CdBrCl (space group Cm)
functional: PBE+D3(BJ)
mean separation ⟨d⟩ between chlorine and its 3 closest neighbors: 2.670 angstrom
mean separation ⟨d⟩ between bromine and its 3 closest neighbors: 2.778 angstrom